1. Y3RhO6 (space group R-3, no. 148): r2SCAN meta-GGA V/N 14 A^3/atom
2. Mg3Zr2O7 (space group Cmcm, no. 63): r2SCAN meta-GGA V/N 12 A^3/atom
3. Co3Si (space group P63/mmc): DFT-LDA V/N 10 A^3/atom
4. RuPt7 (space group Fm-3m, no. 225): r2SCAN meta-GGA V/N 15 A^3/atom